Simulation summary

bismuth nickel oxide (P21/m) / r2SCAN+U / oxygen 2p occupation number per atom: 5.0 / O 2p-band center vs. VBM (occupied states): -3.15 eV
Pb2MnSnBr8 (P2/m) / r2SCAN+U+rVV10 / lead 6s occupation number per atom: 2.0 / Pb 6s-band center vs. VBM (occupied states): -7.07 eV / lead 6p occupation number per atom: 1.4 / manganese 3d occupation number per atom: 5.2 / Mn 3d-band center vs. VBM (occupied states): -3.85 eV / tin 5s occupation number per atom: 2.0
AuRu3Y4 (P4/mmm) / DFT (r2SCAN) / yttrium 4d occupation number per atom: 2.1 / band center ε_4d − EF of occupied Y states: -1.91 eV / ruthenium 4d occupation number per atom: 7.5 / band center ε_4d − EF of occupied Ru states: -1.48 eV / gold 5d occupation number per atom: 9.5 / band center ε_5d − EF of occupied Au states: -5.12 eV
FeH2Cl2 (Cccm) / r2SCAN+U+rVV10 / iron 3d occupation number per atom: 6.2 / Fe 3d-band center vs. VBM (occupied states): -3.73 eV / hydrogen 1s occupation number per atom: 1.0 / H 1s-band center vs. VBM (occupied states): -4.42 eV / chlorine 3p occupation number per atom: 5.6 / Cl 3p-band center vs. VBM (occupied states): -2.86 eV
Ge3Se2I2 (C2/m) / r2SCAN+rVV10 / germanium 4s occupation number per atom: 1.9 / Ge 4s-band center vs. VBM (occupied states): -7.18 eV / germanium 4p occupation number per atom: 1.9 / selenium 4p occupation number per atom: 4.4 / Se 4p-band center vs. VBM (occupied states): -3.28 eV / iodine 5p occupation number per atom: 5.1
Ti6CrO12 (P-1) / r2SCAN+U / chromium 3d occupation number per atom: 4.1 / Cr 3d-band center vs. VBM (occupied states): -3.85 eV / titanium 3d occupation number per atom: 2.0 / Ti 3d-band center vs. VBM (occupied states): -4.75 eV / oxygen 2p occupation number per atom: 5.0 / O 2p-band center vs. VBM (occupied states): -5.28 eV
LiVHP3O10 (P2/c) / r2SCAN+U / oxygen 2p occupation number per atom: 4.9 / O 2p-band center vs. VBM (occupied states): -4.63 eV
ZrCrAgS4 (Imma) / DFT (r2SCAN) / silver 4d occupation number per atom: 9.8 / Ag 4d-band center vs. VBM (occupied states): -3.34 eV / chromium 3d occupation number per atom: 4.7 / Cr 3d-band center vs. VBM (occupied states): -2.29 eV / zirconium 4d occupation number per atom: 2.5 / sulfur 3p occupation number per atom: 4.7